Calculated properties

* Ni₄B₃ [Pnma]: rev-vdW-DF2 energy difference E(C2/c) − E(this phase) 0.009 eV/atom